formula, space group, theory, reflectance at 589 nm [%], refractive index at 589 nm, imaginary part of the refractive index at 589 nm, refractive index at 193 nm, imaginary part of the refractive index at 193 nm
TaSn3Te4S2Se2, Pm, mTASK, 27.41, 2.775, 1.020, 1.950, 2.136